| compound | theory | TS C···H distance (bond cleavage) [Å] | magnitude of the TS imaginary frequency with the slab atoms held fixed [cm⁻¹] | net Bader charge of the adsorbate at the transition state [e] | zero-point energy contribution to the forward activation barrier [eV] |
|---|---|---|---|---|---|
| CH₃CH₂C* dissociation to CH₃CHC* + H* at the (0001) surface of ruthenium | rev-vdW-DF2 | 1.60 | 809 | -0.48 | -0.15 |